Simulation summary

We ran HSE06 on antimony-site silicon (Si$_{Sb}$) in In$_2$AlAs$_2$Sb (P3m1) (biaxially strained by -1.6% in the ordered crystal's own (0001) plane, 1 out of 4) and found that its calculated energy of the lowest unoccupied state relative to the highest occupied state is 0.000 eV.